DFT results

PET-OMat-S (machine-learned potential) run on MnNi2Cu2 in #139 finished: K0 = 127 GPa
CHGNet 0.3.0 (machine-learned potential) run on InAl2P3 in Cmc21, -0.75% biaxial strain in the (001) plane finished: atomic volume = 22.1 A^3/atom
DFT (LDA) run on hcp Al in P63/mmc finished: mean density of states in a window of roughly ±0.2 eV centred on EF = 0.413 states/eV per atom, average electron speed at the Fermi level = 15.30 10⁵ m/s, arithmetic mean of the Voigt and Reuss shear moduli = 21.93 GPa, E_VRH = 60.11 GPa, elastic tensor component C11 = 121.4 GPa, elastic tensor component C12 = 59.92 GPa; vs experiment: Al (Fm-3m): shear modulus 26 GPa (typical value), Young's modulus 70.3 GPa (99% purity)
DFT-PBEsol run on zinc tin nitride in #166 (remark: doubtful: the cell is unstable against strain in DFT) finished: K0 = 186 GPa
DFT-PBEsol run on Te3MoO12 in #229 (remark: doubtful) finished: mean nearest-neighbour (NN) spacing = 1.888 Å, lattice constant a = 7.561 Å, mean bond length between the Te site and its 5 nearest neighbours = 1.892 Å
DFT-PBEsol run on NaGe3 in #221 finished: lowest optical-branch frequency at the BZ center (negative for an imaginary mode) = -63.82 cm-1
DFT-PBEsol run on InAlO3 in #161 finished: K0 = 181 GPa
WC run on ZnHgSeTe in #156 (remark: doubtful) finished: arithmetic mean of the Voigt and Reuss shear moduli = 10.70 GPa, E_VRH = 30.13 GPa, elastic tensor component C11 = 65.56 GPa, elastic tensor component C12 = 47.77 GPa, elastic tensor component C13 = 41.39 GPa, elastic tensor component C33 = 104.6 GPa